{"formula": "molybdenite (MoS2)", "sg": "P63/mmc, #194", "case": "Ta substitutional on Mo (Ta_{Mo}), 2H polytype, at the measured lattice, charge -1, atom: Mo with 6 S at 2.40 to 2.41 Å, 3.2 Å from the defect", "xc": "HSE06 ΔSCF on r2SCAN geometries", "remark": "such values missed their lab check, which had only other elements", "Mo 3d XPS chemical shift relative to the defect-free host [eV]": -0.53}